Simulation summary

monoclinic SnSi$_4$C$_2$Ge$_3$ (space group Cm, monoclinic), neutral missing carbon atom (next to 2 Si), supercell size: 30 atoms by DFT-r2SCAN => density of states within about 0.4 eV of the Fermi level 0.143 states/eV per atom